Calculations on gaseous TiCp(NH2)2 (name: diamido(cyclopentadienyl)titanium) with G0W0@ωB97X-D3(BJ)//ωB97X-D3(BJ) (remark: not checked against measurements) yield a binding energy of the occupied level numbered 1 from the HOMO, degenerate sets counted once of 6.5 eV, a binding energy of the occupied level numbered 2 from the HOMO, degenerate sets counted once of 9.0 eV, a binding energy of the occupied level numbered 3 from the HOMO, degenerate sets counted once of 9.2 eV, a binding energy of the occupied level numbered 4 from the HOMO, degenerate sets counted once of 12.2 eV, a binding energy of the occupied level numbered 5 from the HOMO, degenerate sets counted once of 12.2 eV and a binding energy of the occupied level numbered 6 from the HOMO, degenerate sets counted once of 13.1 eV. Calculations on gaseous AlH(NiPr2) (name: (diisopropylamido)hydridoaluminium) with G0W0@ωB97X-D3(BJ)//ωB97X-D3(BJ) (remark: not checked against measurements) yield a binding energy of the occupied level numbered 1 from the HOMO, degenerate sets counted once of 7.6 eV, a binding energy of the occupied level numbered 2 from the HOMO, degenerate sets counted once of 8.4 eV, a binding energy of the occupied level numbered 3 from the HOMO, degenerate sets counted once of 10.8 eV, a binding energy of the occupied level numbered 4 from the HOMO, degenerate sets counted once of 11.1 eV, a binding energy of the occupied level numbered 5 from the HOMO, degenerate sets counted once of 11.6 eV and a binding energy of the occupied level numbered 6 from the HOMO, degenerate sets counted once of 11.8 eV.